Computed values

| Formula | Symmetry | Functional | Result |
|---|---|---|---|
| Ba4GeP | P4/mmm | DFT-r2SCAN | magnetization M 0.17 Bohr magnetons per atom |
| YbBe2Si2 | P4/nmm | DFT-r2SCAN | Fermi-level density of states g(E_F) in the presence of SOC 0.28 per eV per atom |
| BaCa6O(AsO4)4 | R-3m | r2SCAN + spin-orbit coupling | spin-splitting energy ΔE (VB) 0.00 meV; coefficient α of the SOC-induced valence-band spin splitting 0.00 eV Å; spin-orbit-induced spin splitting in the conduction band 0.00 meV; linear spin-splitting coefficient of the conduction band 0.00 eV Å |
| Sc2CuAgSn2 | P3m1 | DFT-r2SCAN | density of electronic states at ε_F 0.16 per eV per atom |
| TiTaMnCo | F-43m | DFT-r2SCAN | abs(m_spin) on Mn (SOC) 0.17 μB; abs(m_spin) on Co (SOC) 1.33 μB; net spin magnetic moment including spin–orbit interaction 1.06 μB per formula unit |
| Sr2AgUS5 | Cmc2_1 | DFT-HSE06 | theoretical smallest valence-to-conduction band separation at the same k-point 1.48 eV |
| K3Ho(PO4)2 | P2_1/m | DFT-r2SCAN | 3p orbital population per K atom (occupied states) 6.0; centre of gravity of the occupied K 3p states with respect to the top of the valence band -11.42 eV; 5d orbital population per Ho atom (occupied states) 1.2; centre of gravity of the occupied Ho 5d states with respect to the top of the valence band -3.43 eV; 3p orbital population per P atom (occupied states) 1.1; centre of gravity of the occupied P 3p states with respect to the top of the valence band -4.76 eV |
| AgAu2Cd4 | R-3m | DFT-r2SCAN | σ_abs/V for a small spherical nanoparticle in water at λ = 400–700 nm 20 μm²/μm³; σ_abs/V for a small spherical nanoparticle in water at λ = 700–1350 nm 1.5 μm²/μm³ |